* CaMgTi2O6 [Pmn21]: DFT-PBEsol (remark: doubtful) conduction-band effective mass 1.14 mₑ
* PbSr₄O₆ [No. 167]: DFT-r2SCAN conduction-band effective mass 0.41 mₑ
* Hg₂MgSSe₂ [No. 36]: r2SCAN+SOC conduction-band effective mass 0.10 mₑ
* ordered Cd₀.₆Zn₀.₄Se₀.₆Te₀.₂S₀.₂ [No. 8]: DFT-PBEsol conduction-band effective mass 0.07 mₑ
* Ag3AuO6 [P1]: DFT-PBEsol conduction-band effective mass 0.90 mₑ
* Tl₂MgSiTeSe₃ [No. 8]: HSEsol conduction-band effective mass 0.31 mₑ
* Na2In2AsP [P-1]: DFT (LDA) (remark: doubtful: the gap is so narrow that the bands may be inverted) conduction-band effective mass 0.09 mₑ
* In₃Hg₂Li₃Se₆S₂ [No. 1]: HISS conduction-band effective mass 0.20 mₑ
* ZrSSe [P2/m], sheet, 4 layers: r2SCAN+D3(BJ) conduction-band effective mass 0.43 mₑ
* Rh₃Li₂NaS₆ [No. 148]: DFT-r2SCAN (remark: doubtful) conduction-band effective mass 0.61 mₑ
* Pb₆Se₅Te [No. 12]: DFT (LDA) (remark: doubtful) conduction-band effective mass 0.12 mₑ
* ordered Sn₀.₅Ge₀.₅S₀.₅Se₀.₅ [No. 11]: DFT (LDA) conduction-band effective mass 0.16 mₑ
* CaSr₂I₆ [No. 12]: TASK (remark: doubtful) conduction-band effective mass 0.81 mₑ
* Sn4Ge4Se5Te3 [Pm], sheet, 2 layers: r2SCAN+rVV10 (remark: doubtful: the cells may differ in a second way, such as a distortion that only some of them made, so their differences needn't come from the stated change) conduction-band effective mass 0.32 mₑ
* NaK₃OBr₂ [No. 107]: DFT-PBEsol conduction-band effective mass 0.38 mₑ
* CdCl₂ [No. 166], isolated sheet, 2 layers: rev-vdW-DF2 conduction-band effective mass 0.40 mₑ
* Al₄NPAs₂ [No. 121]: WC conduction-band effective mass 0.19 mₑ
* Ag₃Rb₂CsAs₂ [No. 166]: DFT-r2SCAN conduction-band effective mass 0.32 mₑ
* Mg5S3TeSe [Imm2]: DFT-HSE06 (remark: doubtful) conduction-band effective mass 0.31 mₑ
* Sr₂TeSeV₄O₁₆ [No. 12]: optB88-vdW conduction-band effective mass 1.22 mₑ
* SnO₂ [No. 164], isolated sheet, 1 layer: DFT-r2SCAN conduction-band effective mass 0.35 mₑ
* MgZnC2N4 [I212121]: mBJ conduction-band effective mass 0.94 mₑ
* Ba4Si2Te5S3 [P1]: TASK conduction-band effective mass 0.69 mₑ
* Mn2HfWO8 [Cmmm]: DFT-r2SCAN (remark: not the ground state; doubtful) conduction-band effective mass 1.56 mₑ